Calculated properties

| Crystal | Symmetry | Case | Functional | Position of the strongest Raman peak between 100 and 400 cm⁻¹ [cm-1] | Raman scattering efficiency of the strongest peak in the 100–400 cm⁻¹ range [10⁻⁹ per cm and steradian] | Total Raman scattering efficiency in the 100–400 cm⁻¹ range (excluding LO modes) [10⁻⁹ per cm and steradian] | Area of the most intense Raman band in the 100–400 cm⁻¹ range as a percentage of the full-spectrum area [%] | Highest zone-centre vibrational wavenumber excluding the longitudinal-optical (LO) shift [cm-1] |
|---|---|---|---|---|---|---|---|---|
| CsRb(N3)2 | R-3m, No. 166 | window: 100 400 | DFT-r2SCAN | 113 | 1023.8 | 1025.3 | 94 | 2201 |